Computed values

According to HSE06 on r2SCAN geometries, an O atom (bonded to 1 In, 1 Ga and 1 Zn at 1.92 to 2.17 Å) in low-density a-InGaZnO<sub>4</sub> model with ρ = 5.24 g·cm⁻³ (defect-free quenched configuration #2) (remark: such values missed their lab check; a learned potential made the glass) has a C_Q(¹⁷O) of 3.89 MHz.

According to DFT (r2SCAN), an O atom (bonded to 1 In and 2 Ga; 3.88 Å from the defect) at an O vacancy (charge +2; the missing O was bonded to 3 In and 1 Ga; nearest metals Ga at 2.1 Å, In at 2.2 Å, In at 2.6 Å, In at 2.6 Å and Ga at 3.3 Å) in amorphous oxide of In and Ga in the atomic ratio 2:1 (remark: such values missed their lab check; a learned potential made the glass) has a C_Q(¹⁷O) of 4.13 MHz and a η (EFG) of 0.62.

At the LAK on r2SCAN geometries level, an O atom (bonded to 2 In and 1 Ga; to 3 In and 1 Ga without the defect; 2.65 Å from the defect) at an O vacancy (charge +2; the missing O was bonded to 3 In and 1 Ga; nearest metals Ga at 2.1 Å, In at 2.3 Å, In at 2.4 Å, In at 2.8 Å and Zn at 2.9 Å) in amorphous 3:2:1 indium-gallium-zinc oxide (remark: such values missed their lab check; a learned potential made the glass; includes a lasting rearrangement of the glass) shows a C_Q(¹⁷O) of 4.60 MHz.

At the LAK on r2SCAN geometries level, an O atom (bonded to 4 In at 2.10 to 2.28 Å) in amorphous 5:1:3 indium-gallium-zinc oxide (defect-free quenched configuration #3) (remark: such values missed their lab check; a learned potential made the glass) shows a C_Q(¹⁷O) of -2.78 MHz.

At the LAK on r2SCAN geometries level, an O atom (bonded to 2 In and 2 Zn; 3.70 Å from the defect) at an O vacancy holding one H (charge -1; as H on metal; the missing O was bonded to 4 In; nearest metals In at 1.9 Å, In at 2.0 Å, In at 2.3 Å, In at 2.3 Å and Ga at 3.5 Å) in amorphous In-Ga-Zn oxide (In:Ga:Zn = 3:1:2) (remark: such values missed their lab check; a learned potential made the glass; metals trap two of the electrons, and in HSE06 such forms are almost never as stable as charge +1) shows a C_Q(¹⁷O) of 1.95 MHz.

According to DFT (r2SCAN), an O atom (bonded to 2 In and 1 Zn; 3.00 Å from the defect) at interstitial H (charge +1; as a hydroxyl; nearest metals Zn at 2.6 Å, In at 2.7 Å, In at 2.7 Å, In at 2.9 Å and Zn at 2.9 Å) in amorphous In-Ga-Zn oxide (In:Ga:Zn = 5:1:6) (remark: such values missed their lab check; a learned potential made the glass) has a C_Q(¹⁷O) of 4.05 MHz and a η (EFG) of 0.73.

According to LAK on r2SCAN geometries, an O atom (bonded to 4 In; 2.96 Å from the defect) at an O vacancy holding one H (charge -1; as H on metal; the missing O was bonded to 3 In and 1 Ga; nearest metals Ga at 1.7 Å, In at 2.4 Å, In at 2.6 Å, In at 2.9 Å and In at 3.4 Å) in amorphous In-Ga-Zn oxide (In:Ga:Zn = 3:1:1) (remark: such values missed their lab check; a learned potential made the glass; it may ionize in a larger cell; metals trap two of the electrons, and in HSE06 such forms are almost never as stable as charge +1; includes a lasting rearrangement of the glass) has a C_Q(¹⁷O) of 1.30 MHz.

According to DFT (r2SCAN), an O atom (bonded to 1 In and 2 Ga at 1.87 to 2.10 Å) in amorphous oxide of In and Ga in the atomic ratio 1:2 (defect-free quenched configuration #2) (remark: such values missed their lab check; a learned potential made the glass) has a C_Q(¹⁷O) of 5.14 MHz and a η (EFG) of 0.44.

At the DFT (r2SCAN) level, an O atom (bonded to 2 In and 2 Zn; 2.87 Å from the defect) at an O vacancy holding one H (charge +1; as H on metal; the missing O was bonded to 1 In, 1 Ga and 2 Zn; nearest metals Zn at 1.9 Å, Ga at 1.9 Å, In at 2.2 Å, Zn at 2.4 Å and In at 3.4 Å) in amorphous In-Ga-Zn oxide (In:Ga:Zn = 1:1:2) (remark: such values missed their lab check; a learned potential made the glass) shows a C_Q(¹⁷O) of -2.61 MHz and a η (EFG) of 0.82.

According to HSE06 on r2SCAN geometries, an O atom (bonded to 2 In and 2 Zn; 3.18 Å from the defect) at an O vacancy holding one H (charge -1; as H on metal; the missing O was bonded to 1 In, 1 Ga and 2 Zn; nearest metals Zn at 1.6 Å, In at 1.6 Å, Zn at 2.1 Å, Zn at 2.4 Å and Ga at 2.9 Å) in amorphous 1:1:4 indium-gallium-zinc oxide (remark: such values missed their lab check; a learned potential made the glass; it may ionize in a larger cell; metals trap two of the electrons, and in HSE06 such forms are almost never as stable as charge +1) has a C_Q(¹⁷O) of 4.88 MHz.

At the DFT (r2SCAN) level, an O atom (bonded to 3 In and 1 Zn; 2.50 Å from the defect) at an O vacancy holding one H (charge +1; as H on metal; the missing O was bonded to 2 In, 1 Ga and 1 Zn; nearest metals Ga at 1.8 Å, In at 2.1 Å, Zn at 2.5 Å, In at 2.5 Å and In at 3.6 Å) in amorphous In-Ga-Zn oxide (In:Ga:Zn = 2:3:1) (remark: such values missed their lab check; a learned potential made the glass) shows a C_Q(¹⁷O) of 2.96 MHz and a η (EFG) of 0.66.

According to DFT (r2SCAN), an O atom (bonded to 1 Ga and 2 Zn; to 1 Ga and 3 Zn without the defect; 2.84 Å from the defect) at an O vacancy (charge +2; the missing O was bonded to 2 Ga and 2 Zn; nearest metals Zn at 2.4 Å, Ga at 2.4 Å, Zn at 2.5 Å, Ga at 3.0 Å and Zn at 3.1 Å) in amorphous 1:3:6 indium-gallium-zinc oxide (remark: such values missed their lab check; a learned potential made the glass) has a C_Q(¹⁷O) of 6.32 MHz and a η (EFG) of 0.32.

According to HSE06 on r2SCAN geometries, an O atom (bonded to 2 In and 1 Zn; 2.90 Å from the defect) at an O vacancy holding one H (charge +1; as H on metal; the missing O was bonded to 4 In; nearest metals In at 2.1 Å, In at 2.2 Å, In at 2.6 Å, In at 3.0 Å and In at 3.5 Å) in amorphous In-Zn oxide (In:Zn = 2:1) (remark: such values missed their lab check; a learned potential made the glass) has a C_Q(¹⁷O) of 5.43 MHz.

According to DFT (r2SCAN), an O atom (bonded to 1 In, 2 Ga and 1 Zn; 3.68 Å from the defect) at interstitial H (charge +1; as a hydroxyl; nearest metals Ga at 2.3 Å, Zn at 2.7 Å, In at 2.7 Å, Ga at 2.9 Å and In at 2.9 Å) in amorphous 1:3:2 indium-gallium-zinc oxide (remark: such values missed their lab check; a learned potential made the glass) has a C_Q(¹⁷O) of -3.26 MHz and a η (EFG) of 0.77.

At the r2SCAN with semicore states level, an O atom (bonded to 4 In at 2.11 to 2.19 Å) in amorphous-phase In<sub>2</sub>O<sub>3</sub> (defect-free quenched configuration #4) (remark: such values missed their lab check; a learned potential made the glass) shows a C_Q(¹⁷O) of -1.17 MHz.

At the DFT (r2SCAN) level, an O atom (bonded to 1 In and 3 Zn; 2.50 Å from the defect) at an O vacancy (charge +2; the missing O was bonded to 2 In and 1 Zn; nearest metals In at 2.1 Å, In at 2.4 Å, Zn at 2.7 Å, Ga at 3.1 Å and Zn at 3.4 Å) in amorphous 2:1:2 indium-gallium-zinc oxide (remark: such values missed their lab check; a learned potential made the glass) shows a C_Q(¹⁷O) of 3.12 MHz and a η (EFG) of 0.38.